Computed values

Formula  Symmetry  Theory  Cohesive energy [eV/atom]
BeCa2O3  Imm2  AFQMC  5.386